Within r²SCAN, Ir1 Mn4 Ti5 (P4/mmm, no. 123) is found to have a 3d orbital population per Ti atom (occupied states) of 2.9, an occupied Ti 3d band center relative to the Fermi level of -1.89 eV, a 3d orbital population per Mn atom (occupied states) of 5.9, an occupied Mn 3d band center relative to the Fermi level of -1.68 eV, a 5d orbital population per Ir atom (occupied states) of 8.0 and an occupied Ir 5d band center relative to the Fermi level of -3.67 eV.
Tb5Tl3 (I4/mcm) was studied in r²SCAN, where its 5d orbital population per Tb atom (occupied states) equals 1.9, its occupied Tb 5d band center relative to the Fermi level equals -1.53 eV, its 6s orbital population per Tl atom (occupied states) equals 1.3, its occupied Tl 6s band center relative to the Fermi level equals -6.93 eV, its 6p orbital population per Tl atom (occupied states) equals 2.5 and its occupied Tl 6p band center relative to the Fermi level equals -1.61 eV.
Within r²SCAN, Rh1 Ru2 (Cmcm, no. 63) is found to have a 4d orbital population per Ru atom (occupied states) of 7.1, an occupied Ru 4d band center relative to the Fermi level of -3.36 eV, a 4d orbital population per Rh atom (occupied states) of 8.1 and an occupied Rh 4d band center relative to the Fermi level of -3.42 eV.
bikitaite (LiAlSi2O6·H2O) (P1, no. 1) was studied in r²SCAN, where its 2p orbital population per O atom (occupied states) equals 5.2 and its normalized first moment of the occupied O 2p projected density of states about the VBM equals -2.64 eV.
Within r²SCAN, cubic Ba2BiTaO6 is found to have a 5p orbital population per Ba atom (occupied states) of 5.9, a normalized first moment of the occupied Ba 5p projected density of states about the VBM of -12.57 eV, a 6s orbital population per Bi atom (occupied states) of 1.7, a normalized first moment of the occupied Bi 6s projected density of states about the VBM of -8.31 eV, a 6p orbital population per Bi atom (occupied states) of 1.3 and a normalized first moment of the occupied Bi 6p projected density of states about the VBM of -5.10 eV.
Ag1 La1 S3 Sr1 (Pnma, no. 62) was studied in r2SCAN+rVV10, where its 4d orbital population per Ag atom (occupied states) equals 9.8, its normalized first moment of the occupied Ag 4d projected density of states about the VBM equals -3.77 eV, its 5d orbital population per La atom (occupied states) equals 1.8, its 4f orbital population per La atom (occupied states) equals 0.2, its normalized first moment of the occupied La 4f projected density of states about the VBM equals -1.50 eV and its 3p orbital population per S atom (occupied states) equals 5.0.
Mg4PtCu (I422) was studied in r²SCAN, where its 5d orbital population per Pt atom (occupied states) equals 9.5, its occupied Pt 5d band center relative to the Fermi level equals -3.66 eV, its 3d orbital population per Cu atom (occupied states) equals 9.8 and its occupied Cu 3d band center relative to the Fermi level equals -3.31 eV.
Ag1 Cu2 La3 (P4/mmm, no. 123) was studied in r²SCAN, where its 5d orbital population per La atom (occupied states) equals 2.3, its occupied La 5d band center relative to the Fermi level equals -1.79 eV, its 4f orbital population per La atom (occupied states) equals 0.2, its occupied La 4f band center relative to the Fermi level equals -1.38 eV, its 3d orbital population per Cu atom (occupied states) equals 9.7 and its occupied Cu 3d band center relative to the Fermi level equals -3.02 eV.
Within r²SCAN, Ag2 Sc1 (Cmcm, no. 63) is found to have a 3d orbital population per Sc atom (occupied states) of 1.9, an occupied Sc 3d band center relative to the Fermi level of -1.94 eV, a 4d orbital population per Ag atom (occupied states) of 9.8 and an occupied Ag 4d band center relative to the Fermi level of -5.26 eV.
F6 Fr1 In1 Mn1 (Imma, no. 74) was studied in r2SCAN+U, where its 3d orbital population per Mn atom (occupied states) equals 5.1, its normalized first moment of the occupied Mn 3d projected density of states about the VBM equals -1.75 eV, its 5s orbital population per In atom (occupied states) equals 0.4, its normalized first moment of the occupied In 5s projected density of states about the VBM equals -7.42 eV, its 5p orbital population per In atom (occupied states) equals 0.5 and its normalized first moment of the occupied In 5p projected density of states about the VBM equals -5.80 eV.
Within r²SCAN, Bi1 Eu3 O14 Pb4 (R-3m, no. 166) is found to have a 2p orbital population per O atom (occupied states) of 4.9 and a normalized first moment of the occupied O 2p projected density of states about the VBM of -2.31 eV.
NbMn2Al5 (I4/mmm) was studied in r²SCAN, where its 4d orbital population per Nb atom (occupied states) equals 4.8, its occupied Nb 4d band center relative to the Fermi level equals -2.66 eV, its 3d orbital population per Mn atom (occupied states) equals 5.9, its occupied Mn 3d band center relative to the Fermi level equals -2.39 eV, its 3p orbital population per Al atom (occupied states) equals 2.2 and its occupied Al 3p band center relative to the Fermi level equals -4.15 eV.